DFT results

According to PBEsol, Cd4Al3GaAs4S4 (R3m) has a bulk modulus of 66 GPa.